Calculated properties

Within GW (G0W0@r²SCAN), Sr3MgCo2O6 (space group C2) (remark: not the ground state) is found to have a theoretical band gap of 1.61 eV.
Within mBEEF, Rb2NbSeI2Br3 (space group Fmm2) is found to have a theoretical band gap of 1.34 eV.
Within HISS, LuFClI (space group R3m) is found to have a theoretical band gap of 4.36 eV.
La2ZnPdO6 (space group R-3) was studied in DFT (r2SCAN), where its theoretical band gap equals 1.80 eV.
Within DFT (PBEsol), ScTiP2 (space group R-3m) (at 15 GPa) is found to have a theoretical band gap of 0.00 eV.
Within HISS+SOC, PtN2 (space group Pa-3) is found to have a theoretical band gap of 3.60 eV.
Within evGW0@r²SCAN, MgZnSn2As4 (space group I-4) is found to have a theoretical band gap of 1.04 eV.
Ti3IrGa5 (space group P-62m) was studied in optB88-vdW, where its theoretical band gap equals 0.00 eV.
Zr3TiSe2Te6 (space group P2/m) (-1% biaxial strain in the (001) plane) was studied in DFT (LDA), where its theoretical band gap equals 0.00 eV.
Hf3Zr2S6Se4 (space group P3m1) was studied in r²SCAN+rVV10, where its theoretical band gap equals 0.52 eV.
Within DFT (PBEsol), InAl3As4 (space group Pmm2) is found to have a theoretical band gap of 1.18 eV.
Within r²SCAN+rVV10, AlN (aluminum nitride) (space group F-43m) (-1% uniaxial strain along [110]) is found to have a theoretical band gap of 3.83 eV. When unstrained AlN (zincblende, F-43m) is measured, the band gap is 5.4 eV (0 K).